Simulation summary

| Compound | Space group | Case | Method | Remark | Result |
|---|---|---|---|---|---|
| Hf5Zr5Ga6 | Amm2, #38 | - | r2SCAN | - | bulk modulus 122 GPa |
| Sr2FeTaO6 | P21/c | interstitial O | r2SCAN+U | - | binding energy of one added O atom -1.32 eV; volume that one added O atom takes up 8.2 Å³; change of the cell's net moment with one O atom added 0.00 μB; size of the change of volume on adding one O atom 8.23 Å³ |
| Co2Pd3 | R-3m, #166 | - | r2SCAN | - | largest atomic moment 2.21 μB; magnetisation 0.86 T; size of the spin polarisation at Fermi level 77 %; lead of parallel spins over the best other order 10 meV per magnetic atom |
| RbHoO2 | R-3m, #166 | - | HSE06 | 4f levels left out | calculated least direct gap 5.30 eV |
| Ba2O(SeO4) | P2_1/c, #14 | - | PBEsol | - | calculated band gap 1.66 eV |
| Mg4ZnO5 | C2/m | - | derived from HSE06, and from the study of doping limits (r2SCAN, against HSE06's band edges) | - | span between the two doping limits 3.71 eV |
| Ta3In | Fm-3m, #225 | (111) face | r2SCAN | - | work function 4.34 eV |
| Mg3MoO6 | R3, #146 | - | r2SCAN+U | - | energy of formation -2.62 eV/atom |
| CaYIn | P6_3/mmc, #194 | (11-23) face | r2SCAN | - | surface energy 0.99 J/m2 |
| Hf3GeO8 | I-42m | - | DD-RSH-CAM with spin-orbit coupling | - | calculated band gap 7.50 eV |
| Bi7AuGe8Te20 | Cm | - | r2SCAN+rVV10 | - | bulk modulus 27 GPa |
| Lu15Bi16TaO48 | R3, #146 | - | r2SCAN | - | calculated band gap 0.00 eV |